Task: estimate the revPBE result for ScAl3N4 (space group Pm-3m).
Answer: calculated largest spacing between adjacent energy levels near the Fermi level 2.167 eV and calculated HOMO-LUMO gap 2.167 eV

Q: What does PET-MAD-S 1.6 (machine-learned potential) give for Ta2TiC3 (space group P-3m1)?
A: The volume is 10.8 Å^3/atom.